DFT results

* e + SiF(OH)₃ → OH + SiF(OH)₂+ + 2e (dissociative ionization, gas phase): CCSD(T)//ωB97X-D3(BJ) (remark: not checked against measurements) 0 K thermochemical limit for the reaction 13.36 eV
* COS-adsorbed hydroxylated m-HfO₂ (1̄11) surface, 2.3 bridging and 2.3 terminal OH groups/nm², non-dissociative adsorption, θ = 0.76 nm⁻²: r²SCAN+rVV10 (remark: at best metastable, as a reacted form is lower in r2SCAN+rVV10) deformation energy of the surface 0.98 eV, E(adsorbate in adsorbed geometry) − E(relaxed free adsorbate) 1.91 eV, interaction energy between the deformed adsorbate and the deformed surface -3.66 eV, adsorption energy contribution from nonlocal vdW correlation -0.32 eV, change in zero-point vibrational energy on adsorption 0.06 eV, highest-frequency harmonic mode of the adsorbate 1523 cm^-1
* orthorhombic Pca2_1 HfO₂:Sc (6.25% of cation sites) with compensating vacancies on 1.56% and additional uncompensated vacancies on 1.56% of the O sites, cell and ions relaxed to zero stress, single Hf₃₀Sc₂O₆₂ SQS cell, single-domain state, 1 along the long axis, 3 along P measured from the fluorite phase: r²SCAN (remark: not checked against measurements) piezoelectric constant e33 -1.22 C/m², piezoelectric constant e31 -1.51 C/m², piezoelectric constant e32 -1.27 C/m², piezoelectric constant e15 -0.24 C/m², piezoelectric constant e24 0.63 C/m²
* reaction Ir(cod)* → Ir(cyclo[CCH2CH2CHCHCH2CH2CH])* + H* on Ir(111), cod: 1,5-cyclooctadiene: rev-vdW-DF2 (remark: this method missed its lab check) transition-state energy relative to the adsorbed reactant 0.68 eV
* AlHMe2 adsorbed on bare W(110), non-dissociative adsorption, θ = 0.88 nm⁻²: vdW-DF2 (remark: the same calculation in r2SCAN+rVV10 missed its lab check; counts from the monomer, though the vapour can be largely dimers; at best metastable, as a reacted form is lower in r2SCAN+rVV10) binding energy to the surface (negative if bound) -1.73 eV
* bare Mo(110), band of the C-C stretch of CH3 bonded to C (mixed with the rock of CH3 bonded to C; skeletal bend at S bonded to C and three Mo; one mode per cell) at the reacting site after the step EtSH → SEt* + H* (EtSH dissociates at a bond to H), 1.1 nm² cell: PBEsol (remark: the product may have lower forms) ⟨d⟩ of the stretching bonds 1.508 Å
* clean (0001) surface of the β polymorph of Si₃N₄, band of the twist of CH2 bonded to C and N (mixed with the wag of CH2 bonded to C and N; the higher in wavenumber of 2 such; 3 modes per cell) at the reacting site after the step Hf(NEtMe)4 → Hf(NEtMe)3* + NEtMe*, lateral cell size 1.5 nm²: r²SCAN+rVV10 (remark: such values missed their lab check in r2SCAN+rVV10; the product may have lower forms) intensity-weighted centroid of the harmonic frequencies 1336 cm^-1, ν̃_harm with H replaced by ²H 1065 cm^-1
* a-InGaZnO (In:Ga:Zn = 1:1:4), O atom (bonded to 4 Zn; 3.00 Å from the defect) at an O vacancy holding one H (charge -1; as H on metal; the missing O was bonded to 1 Ga and 2 Zn; nearest metals Zn at 1.6 Å, Zn at 1.7 Å, Zn at 2.1 Å, Zn at 2.2 Å and Zn at 3.3 Å): HSE06 on r²SCAN geometries (remark: such values missed their lab check; a learned potential made the glass; it may ionize in a larger cell; metals trap two of the electrons, and in HSE06 such forms are almost never as stable as charge +1; includes a lasting rearrangement of the glass) ¹⁷O C_Q -1.91 MHz
* anatase (titania), copper substitutional on titanium, dopant-favourable growth limit, (Δμ_Cu, Δμ_Ti) = (-0.47, -7.8) eV with respect to the elements: r²SCAN with HSE06 band edges (remark: not checked against measurements) E_form at the VBM (q = +3) 0.45 eV, E_form at the VBM (q = +2) 1.01 eV, E_form at the VBM (q = 0) 3.16 eV, E_form at the VBM (q = -1) 3.98 eV, E_form at the VBM (q = -2) 5.96 eV, ΔH_f (E_F = E_VBM + E_g/2) 2.16 eV
* isolated neutral Tc–Ir atom pair, lowest electronic state found, unrestricted calculation: scalar-relativistic r²SCAN N↑ − N↓ at 0.9 Å separation 4, N↑ − N↓ at 1 Å separation 4, N↑ − N↓ at 1.1 Å separation 4, N↑ − N↓ at 1.2 Å separation 2, N↑ − N↓ at 1.3 Å separation 2, N↑ − N↓ at 1.4 Å separation 2
* gaseous PbOCl, name: chlorooxolead: binary-encounter-Bethe (BEB) theory on Hartree-Fock orbitals with an ωB97M-V threshold (remark: not checked against measurements; too low, as an outer core shell is left out) total electron-impact ionization cross section Q_ion(12 eV) 0.176 Å², total electron-impact ionization cross section Q_ion(15 eV) 1.34 Å², total electron-impact ionization cross section Q_ion(20 eV) 3.31 Å², total electron-impact ionization cross section Q_ion(30 eV) 5.87 Å², total electron-impact ionization cross section Q_ion(50 eV) 7.84 Å², total electron-impact ionization cross section Q_ion(70 eV) 8.18 Å²
* Hf₀.₅Zr₀.₅O₂ in the polar orthorhombic Pca2_1 structure with Al replacing 12.5% and Ti replacing 6.25% of the cations, charge-balanced by vacancies on 3.12% of the O sites, no applied stress, one SQS realization with cell contents Hf₁₃Zr₁₃Al₄Ti₂O₆₂: HSE06 (remark: not checked against measurements; the polar phase is strongly distorted; a more distorted form of the stress-free polar phase is lower) calculated E_gap (counting any defect levels) 4.7 eV
* bare Ru(0001), (cyclopentadienyl)tris(dimethylamido)hafnium adsorbed on a full inhibitor layer of isopropanol (bound by iPrOH → C3H7O* + ½ H2; 3.8 per nm²), less one molecule per cell,, 1.57 nm² cell: transition-state theory on rev-vdW-DF2//r²SCAN+rVV10 (remark: not checked against measurements; with estimated vibrations) Arrhenius activation energy of molecular desorption at 250 °C 1.18 eV, log10(k_des/s⁻¹) for molecular desorption at 150 °C 9.8, log10(k_des/s⁻¹) for molecular desorption at 250 °C 12.5
* CH₃N(CH₃)CH₂CH₂NCH₂ on the Si-terminated (111) surface of CoSi₂: rev-vdW-DF2 ΔZPE_ads 0.11 eV, Bader charge on the adsorbate (net) -1.16 e, work-function difference between the surface with and without the adsorbate, one adsorbate per 1.12 nm² -1.62 eV, harmonic ν_max of the adsorbate 3044 cm^-1
* gaseous tris(acetylacetonato)indium (In(acac)3), O atom (bonded to C and In; one of 6 alike), isolated molecule: r²SCAN ΔSCF on r²SCAN+rVV10 geometries (remark: its lab check passed, but lacked some of these elements) O 1s XPS binding energy on the vacuum scale with single-line experimental calibration 536.78 eV, O 1s binding energy shift relative to O bonded to 2 H in gas-phase H₂O -3.12 eV, initial-state part of BE(O 1s) − BE(1s of O bonded to 2 H in H₂O gas) -0.42 eV, final-state component ΔE_final of the O 1s shift from O bonded to 2 H in H₂O gas -2.70 eV
* zeta-niobia, titanium interstitial, under the most favourable growth conditions for the dopant, Δμ_Ti = -3.62 eV relative to the elemental phase: r²SCAN with HSE06 band edges + a polaron self-interaction correction (remark: a lower state may be missing; not checked against measurements) E_form at the VBM (q = +3) -9.37 eV
* bare Pt(111) vs. a-SiO₂ (4.1 OH/nm²), initial uptake of tricarbonyl(trimethylenemethane)ruthenium after the inhibitor acetylacetone (enol) (100 Pa; a layer with a one-molecule gap in each cell wherever it stays), precursor pressure at the surface 10 Pa: transition-state theory on rev-vdW-DF2//r²SCAN+rVV10 (no better than guessing on published processes) (remark: this method missed its lab check on sticking probabilities; first steps on ideal surfaces, not a film's selectivity; one patch of a glass that a learned potential made; the reference surface relaxed to a lower form; the slab has a lower form; this approach missed its lab check on selectivity; uptake on Pt(111) may be too high) base-10 logarithm of the uptake rate on Pt(111) relative to SiO₂ at 150 °C 8.7
* one Sb atom in Rh(110) (substitutional site, top surface layer): rev-vdW-DF2 (remark: this method missed its lab check on pure metals) formation energy of substitutional Sb at the Rh site relative to SbH₃(g) − 3/2 H₂(g) and Rh(s) -3.95 eV, impurity segregation energy, E(this site) − E(same site type 5.2 Å deep) -2.19 eV
* [Cd(H₂O)₇]2+ (solvent: water), capped trigonal prismatic, singlet: B3LYP-D4/C-PCM with no outer waters distance from the most positive H to its bonded O atom 0.971 Å, zero-point energy (ZPE) 440.9 kJ mol⁻¹, Cd–L sym. str. harmonic freq. 290 cm^-1, Cd coordination number 7
* arsenic replacing one molybdenum atom 4.6 Å beneath the silicon-terminated (101̄1) face of hexagonal MoSi₂: RPBE on rescaled rev-vdW-DF2 geometries (remark: the same calculation in rev-vdW-DF2 missed its lab check on pure metals) formation energy of substitutional As at the Mo site relative to AsH₃(g) − 3/2 H₂(g) and Mo(s) 4.36 eV
* zinc blende gallium(III) phosphide in F4̄3m, no. 216, chlorine interstitial migration, path: the lowest for long-range travel, charge +1: r²SCAN (remark: a rival form or path lies close; not checked against measurements) ΔV_m (> 0 if the migration barrier rises under compression) 3.2 Å^3, strain derivative of the migration barrier for biaxial strain in the (001) plane (tensile positive), minimum over orientations -46 meV/%, highest slope of migration energy vs. tensile biaxial strain in the (001) plane among hop orientations 32 meV/%, smallest signed change in migration barrier per unit tensile strain over all orientations, uniaxial stress along [110] -33 meV/%, upper limit over orientations of the slope of hopping barrier versus tensile strain, uniaxial loading along [110] 64 meV/%
* tetragonal PbTiO3 in P4mm, Ru on Pb's site: r²SCAN Q_Bader(Ru), q = +4 2.15 e, Q_Bader(Ru), q = +1 1.45 e, Q_Bader(Ru), q = 0 1.13 e, Q_Bader(Ru), q = -1 0.76 e, Q_Bader(Ru), q = -2 0.50 e
* periclase (magnesia), sulfur substitutional on oxygen, charge-state-specific ground-state geometry: DD-r²SCAN (remark: the supercell may bias an open shell's anisotropy; not checked against measurements) lowest eigenvalue of the elastic dipole tensor in charge state +1, with the Fermi level at the VBM (positive for lattice expansion) 12.7 eV, intermediate principal value of the elastic dipole tensor (positive = expansive) for charge state +1, Fermi level at the VBM 18.1 eV, elastic dipole tensor, max. principal value (q = +1, E_F at VBM, > 0 for expansion) 22.9 eV
* V5P3 in P63/mcm: RPBE//rev-vdW-DF2 (remark: not checked against measurements) harmonic formation enthalpy at 298 K relative to solid V and black P -0.779 eV/atom